DFT results

RPBE run on Ba3HfTi2O9 (space group Pmm2, orthorhombic), Sr-for-Ba substitution (SrBa) (site 1 of 2), sublattice concentration 1/6 (remark: doubtful: it includes the strain energy of another functional's geometry) finished: substitution energy = -0.12 eV
PBE+D3(BJ) run on TiPd2Te4Se2 (space group P3m1, trigonal) finished: density of states within about 0.2 eV of the Fermi level = 0.523 states/eV per atom